First-principles data

1. K₂HfNiAs₂ (space group P4̄m2): r2SCAN+rVV10 computed bandgap 0.00 eV